Calculated properties

| compound | symmetry | system | method | remark | result |
|---|---|---|---|---|---|
| AgBa$_{2}$Cu | No. 160 | (11-20) surface plane, 6.9 Å thick | AM05 | - | density of states within about 0.2 eV of the Fermi energy 0.556 states/eV per atom |
| Al$_{2}$Cu$_{2}$Pt | No. 156 | (11-20) surface plane, 6.1 Å thick | HISS+SOC | - | calculated bandgap 0.00 eV |
| C$_{2}$Ti$_{2}$V | No. 12 | neutral vanadium vacancy (Vac$_{V}$), 30-atom supercell, referenced to the pure elements | HSE06 | doubtful: it includes the strain energy of another functional's geometry | formation energy 4.07 eV |
| RhRuTiZn | No. 216 | (110) surface plane, 4.3 Å thick | PET-OMat-S (machine-learned potential) | - | surface energy γ 1.89 J/m^2 |
| O$_{6}$PtSrTe | No. 149 | neutral xenon interstitial (Xe$_{i}$), 27-atom supercell, referenced to the pure elements | LDA | doubtful: it includes the strain energy of another functional's geometry | formation energy 4.53 eV |
| Cu$_{2}$S$_{3}$Zr | No. 11 | - | MACE-MPA-0+D3(BJ) (machine-learned potential) | doubtful: the cell is unstable against strain in DFT | B$_{0}$ 61 GPa |
| CrMo$_{2}$W | No. 216 | - | r²SCAN-L | doubtful | magnetization M 0.06 μB per atom |
| Au$_{2}$La$_{8}$Pt | No. 12 | (110) surface plane, 10.0 Å thick | HSE12s | - | WF 2.76 eV |
| cubic boron arsenide | No. 216 | gold dopant on a boron site (Au$_{B}$), 1-in-27 replacement | BEEF-vdW | - | substitutional energy 3.44 eV |
| Sc3In3Ga2N8 | P2/m | - | r²SCAN+D3(BJ)-ATM | - | calculated largest energy gap near the Fermi level 1.801 eV; calculated electronic gap between occupied and empty levels 1.801 eV |
| Ge$_{4}$MgPd$_{3}$Sr$_{2}$ | No. 21 | lanthanum dopant on a strontium site (La$_{Sr}$), 1-in-6 replacement | HSE06 | - | density of states within about 0.4 eV of the Fermi energy 0.391 states/eV per atom |
| LaP$_{2}$Rh$_{2}$ | No. 139 | - | PET-OMAD-S (machine-learned potential) | - | modulus of rigidity (Hill average) 55.97 GPa; Young's modulus (Voigt–Reuss–Hill average) 149.5 GPa; C$_{11}$ 206.3 GPa; C$_{12}$ 113.0 GPa; C$_{13}$ 123.7 GPa; C$_{33}$ 240.9 GPa |
| CsMo3S3 | P63/m | (0001) surface, 8.8 Å film | HSE06 | - | conduction band minimum below the vacuum level 3.92 eV |
| C$_{2}$GaMo$_{2}$Ti | No. 194 | neutral gallium-on-carbon antisite defect (Ga$_{C}$), 48-atom supercell, referenced to the pure elements | r²SCAN | - | formation energy 4.44 eV |
| Ir$_{3}$MoO$_{8}$ | No. 148 | fluorine dopant on an oxygen site (F$_{O}$) (next to 3 Ir), 1-in-16 replacement | SCAN | doubtful: it includes the strain energy of another functional's geometry | substitutional energy 0.17 eV |
| MgNiIn | Pnma | (100) surface, 17.0 Å film | r²SCAN | - | surface energy γ 1.19 J/m^2 |